With r2SCAN+rVV10, we obtain for triclinic C19H16O2 in P-1 a 24 component of the elastic stiffness tensor in Voigt notation of -2.1 GPa, a 25 component of the elastic stiffness tensor in Voigt notation of 1.3 GPa, a 26 component of the elastic stiffness tensor in Voigt notation of 1.2 GPa, a 34 component of the elastic stiffness tensor in Voigt notation of -0.8 GPa, a 35 component of the elastic stiffness tensor in Voigt notation of -0.1 GPa and a 36 component of the elastic stiffness tensor in Voigt notation of 0.8 GPa.

Calculations on B-type Eu2O3 with DFT (r2SCAN) yield a 44 component of the elastic stiffness tensor in Voigt notation of 34.7 GPa, a 55 component of the elastic stiffness tensor in Voigt notation of 54.0 GPa, a 66 component of the elastic stiffness tensor in Voigt notation of 86.4 GPa, a 15 component of the elastic stiffness tensor in Voigt notation of 16.7 GPa, a 25 component of the elastic stiffness tensor in Voigt notation of 17.9 GPa and a 35 component of the elastic stiffness tensor in Voigt notation of -4.2 GPa.

Calculations on monoclinic MgMnTi(PO4)3 in Cc with r2SCAN+U yield a 11 component of the elastic stiffness tensor in Voigt notation of 188 GPa, a 12 component of the elastic stiffness tensor in Voigt notation of 85.7 GPa, a 13 component of the elastic stiffness tensor in Voigt notation of 97.2 GPa, a 22 component of the elastic stiffness tensor in Voigt notation of 243 GPa, a 23 component of the elastic stiffness tensor in Voigt notation of 107 GPa and a 33 component of the elastic stiffness tensor in Voigt notation of 210 GPa.

With DFT (r2SCAN), we obtain for tetragonal Sc5Mg4Hf in P4/mmm a 11 component of the elastic stiffness tensor in Voigt notation of 105 GPa, a 12 component of the elastic stiffness tensor in Voigt notation of 10.8 GPa, a 13 component of the elastic stiffness tensor in Voigt notation of 48.9 GPa, a 33 component of the elastic stiffness tensor in Voigt notation of 65.4 GPa, a 44 component of the elastic stiffness tensor in Voigt notation of 58.6 GPa and a 66 component of the elastic stiffness tensor in Voigt notation of 19.1 GPa.

Calculations on monoclinic Sr2Pt2Ga3Sn in Cm with DFT (r2SCAN) yield a 46 component of the elastic stiffness tensor in Voigt notation of 1.5 GPa.

With DFT (r2SCAN), we obtain for orthorhombic Mg5NbRh6 in Cmmm a 44 component of the elastic stiffness tensor in Voigt notation of 80.7 GPa, a 55 component of the elastic stiffness tensor in Voigt notation of 78.6 GPa and a 66 component of the elastic stiffness tensor in Voigt notation of 61.9 GPa.

With DFT (r2SCAN), we obtain for monoclinic AuAl in P2_1/m a 46 component of the elastic stiffness tensor in Voigt notation of -0.5 GPa.

Calculations on monoclinic K2Zn3(SeO3)4 in C2/c with DFT (r2SCAN) yield a 44 component of the elastic stiffness tensor in Voigt notation of 15.8 GPa, a 55 component of the elastic stiffness tensor in Voigt notation of 16.2 GPa, a 66 component of the elastic stiffness tensor in Voigt notation of 5.2 GPa, a 15 component of the elastic stiffness tensor in Voigt notation of 0.8 GPa, a 25 component of the elastic stiffness tensor in Voigt notation of -5.6 GPa and a 35 component of the elastic stiffness tensor in Voigt notation of -5.3 GPa.